| Formula | System | Theory | Remark | Most stable defect charge state with the Fermi energy at the valence-band maximum of GaN [e] | Stable charge state for the Fermi level at the GaN conduction band minimum [e] |
|---|---|---|---|---|---|
| Ga on Si's site near the interface of Si3N4 on the polar faces of GaN | 2.8 Å into the amorphous Si3N4 from interface 2, the N face, (000-1), of GaN against Si3N4, at a site bonded to 4 N | HISS | one site in one model; shallow levels aren't counted | 0.00 | -1 |
| gallium vacancy near the interface of SiO2 with the (1-100) surface of GaN | 4.3 Å into the GaN from interface 2, at a site bonded to 4 N | TASK | one site in one model; shallow levels aren't counted; the defect moves or rebonds away from this site | 3 | -3 |